Computed values

Bi2FeTiO6 in P1 was studied in r2SCAN+U and HSE06, where its largest longitudinal e equals 4.51 C/m², its largest longitudinal d equals 98.7 pC/N, its largest shear d equals 180 pC/N, its size of hydrostatic d equals 46.8 pC/N, its largest longitudinal g equals 137 mV m/N and its largest thickness coupling k2 equals 40.4 %.

Ba7Cl2F12 in P-6 was studied in DFT-r2SCAN, where its largest longitudinal e equals 0.19 C/m², its largest longitudinal d equals 3.9 pC/N, its largest shear d equals 7.7 pC/N, its size of hydrostatic d equals 0.0 pC/N, its largest longitudinal g equals 45.8 mV m/N and its largest thickness coupling k2 equals 0.4 %.